Simulation summary

When MgCdTeS in I4/mmm is calculated with r²SCAN, the shear modulus of elasticity is 14 GPa and the Young's modulus of elasticity is 35 GPa.